DFT results

DFT-r2SCAN run on amorphous In-Ga-Zn oxide (In:Ga:Zn = 5:1:3), O atom (bonded to 4 In at 2.10 to 2.37 Å), defect-free, quenched sample 3 (remark: such values missed their lab check; a learned potential made the glass) finished: ¹⁷O quadrupole coupling constant (C_Q) = 0.67 MHz, η (EFG) = 0.34
DFT-r2SCAN run on a-InGaZnO (In:Ga:Zn = 2:1:2), O atom (bonded to 1 In, 1 Ga and 1 Zn at 1.83 to 2.15 Å), pristine structure from quench run 2 (remark: such values missed their lab check; a learned potential made the glass) finished: ¹⁷O quadrupole coupling constant (C_Q) = 5.01 MHz, η (EFG) = 0.13
LAK on r²SCAN geometries run on amorphous InGaZnO4 quenched at 270 K/ps, O atom (bonded to 1 In, 1 Ga and 1 Zn; 3.52 Å from the defect) at an O vacancy holding one H (charge +1; as H on metal; the missing O was bonded to 1 In, 1 Ga and 2 Zn; nearest metals Ga at 1.9 Å, Zn at 2.4 Å, Zn at 2.5 Å, In at 2.8 Å and Ga at 3.3 Å) (remark: such values missed their lab check; a learned potential made the glass) finished: ¹⁷O quadrupole coupling constant (C_Q) = -4.44 MHz
DFT-r2SCAN run on Ga2O3 (amorphous), O atom (bonded to 3 Ga; 2.94 Å from the defect) at an O vacancy holding two H (charge +2; as one H on metal and a hydroxyl; the missing O was bonded to 3 Ga; nearest metals Ga at 1.8 Å, Ga at 1.9 Å, Ga at 2.2 Å, Ga at 2.8 Å and Ga at 2.9 Å) (remark: such values missed their lab check; a learned potential made the glass) finished: ¹⁷O quadrupole coupling constant (C_Q) = 6.24 MHz, η (EFG) = 0.70
DFT-r2SCAN run on a-InGaZnO (In:Ga:Zn = 3:1:2), O atom (bonded to 1 In and 3 Zn at 1.99 to 2.11 Å), pristine structure from quench run 4 (remark: such values missed their lab check; a learned potential made the glass) finished: ¹⁷O quadrupole coupling constant (C_Q) = -2.63 MHz, η (EFG) = 0.41
DFT-r2SCAN run on a-InGaZnO (In:Ga:Zn = 1:3:6), O atom (bonded to 2 Ga and 1 Zn; 3.11 Å from the defect) at interstitial H (charge -1; as a hydroxyl; nearest metals Zn at 2.5 Å, Zn at 2.6 Å, In at 2.7 Å, Ga at 3.0 Å and Zn at 3.0 Å) (remark: such values missed their lab check; a learned potential made the glass; it may ionize in a larger cell; metals trap two of the electrons, and in HSE06 such forms are almost never as stable as charge +1; includes a lasting rearrangement of the glass) finished: ¹⁷O quadrupole coupling constant (C_Q) = 5.59 MHz, η (EFG) = 0.12
DFT-r2SCAN run on amorphous indium zinc oxide with an atomic In:Zn ratio of 1:3, O atom (bonded to 1 In and 3 Zn; 3.02 Å from the defect) at an O vacancy holding one H (charge +1; as H on metal; the missing O was bonded to 2 In and 2 Zn; nearest metals In at 2.1 Å, Zn at 2.2 Å, In at 2.5 Å, Zn at 2.7 Å and Zn at 2.7 Å) (remark: such values missed their lab check; a learned potential made the glass) finished: ¹⁷O quadrupole coupling constant (C_Q) = 1.08 MHz, η (EFG) = 0.82
HSE06 on r²SCAN geometries run on a-InGaZnO (In:Ga:Zn = 5:1:6), O atom (bonded to 1 In and 2 Zn; 3.60 Å from the defect) at interstitial H (charge -1; as a hydroxyl; nearest metals Zn at 2.1 Å, In at 2.4 Å, Zn at 2.5 Å, Zn at 2.6 Å and Zn at 2.9 Å) (remark: such values missed their lab check; a learned potential made the glass; the structure isn't a minimum in HSE06; it may ionize in a larger cell; metals trap two of the electrons, and in HSE06 such forms are almost never as stable as charge +1; includes a lasting rearrangement of the glass; the sign means little, as η is near 1) finished: ¹⁷O quadrupole coupling constant (C_Q) = 4.31 MHz
LAK on r²SCAN geometries run on amorphous gallium zinc oxide with an atomic Ga:Zn ratio of 1:2, O atom (bonded to 4 Zn; 3.44 Å from the defect) at interstitial H (charge +1; as a hydroxyl; nearest metals Ga at 2.4 Å, Zn at 2.5 Å, Zn at 2.6 Å, Ga at 2.8 Å and Zn at 3.1 Å) (remark: such values missed their lab check; a learned potential made the glass) finished: ¹⁷O quadrupole coupling constant (C_Q) = 3.53 MHz
HSE06 on r²SCAN geometries run on amorphous indium zinc oxide with an atomic In:Zn ratio of 1:1, O atom (bonded to 4 In; 2.47 Å from the defect) at an O vacancy holding two H (charge 0; as two H on metals; the missing O was bonded to 3 In and 1 Zn; nearest metals Zn at 1.9 Å, In at 2.1 Å, In at 2.2 Å, In at 2.7 Å and Zn at 3.2 Å) (remark: such values missed their lab check; a learned potential made the glass) finished: ¹⁷O quadrupole coupling constant (C_Q) = 4.43 MHz
r²SCAN with semicore states run on a-InGaZnO (In:Ga:Zn = 10:1:1), O atom (bonded to 4 In at 2.17 to 2.36 Å), pristine structure from quench run 4 (remark: such values missed their lab check; a learned potential made the glass) finished: ¹⁷O quadrupole coupling constant (C_Q) = 2.45 MHz
DFT-r2SCAN run on amorphous In-Ga-Zn oxide (In:Ga:Zn = 1:4:1), O atom (bonded to 2 Ga and 1 Zn; 2.69 Å from the defect) at an O vacancy (charge +2; the missing O was bonded to 1 In and 2 Ga; nearest metals Ga at 1.7 Å, Ga at 2.1 Å, In at 2.8 Å, Zn at 3.0 Å and Ga at 3.4 Å) (remark: such values missed their lab check; a learned potential made the glass) finished: ¹⁷O quadrupole coupling constant (C_Q) = 4.92 MHz, η (EFG) = 0.78
LAK on r²SCAN geometries run on a-InGaZnO (In:Ga:Zn = 4:1:1), O atom (bonded to 3 In and 1 Zn at 2.10 to 2.34 Å), pristine structure from quench run 4 (remark: such values missed their lab check; a learned potential made the glass) finished: ¹⁷O quadrupole coupling constant (C_Q) = -3.95 MHz
LAK on r²SCAN geometries run on a-InGaZnO (In:Ga:Zn = 3:1:1), O atom (bonded to 1 In, 1 Ga and 1 Zn; 3.25 Å from the defect) at interstitial H (charge +1; as a hydroxyl; nearest metals Zn at 2.4 Å, Zn at 2.4 Å, In at 2.6 Å, Zn at 2.8 Å and Zn at 2.9 Å) (remark: such values missed their lab check; a learned potential made the glass) finished: ¹⁷O quadrupole coupling constant (C_Q) = 4.04 MHz
r²SCAN with semicore states run on a-InGaZnO (In:Ga:Zn = 2:2:1), O atom (bonded to 1 Ga and 2 Zn at 1.83 to 1.91 Å), pristine structure from quench run 6 (remark: such values missed their lab check; a learned potential made the glass) finished: ¹⁷O quadrupole coupling constant (C_Q) = 5.05 MHz
LAK on r²SCAN geometries run on amorphous In-Ga-Zn oxide (In:Ga:Zn = 1:3:2), O atom (bonded to 3 Ga; 3.60 Å from the defect) at interstitial H (charge +1; as a hydroxyl; nearest metals Zn at 2.4 Å, In at 2.5 Å, In at 2.8 Å, Ga at 2.9 Å and Zn at 2.9 Å) (remark: such values missed their lab check; a learned potential made the glass) finished: ¹⁷O quadrupole coupling constant (C_Q) = 3.85 MHz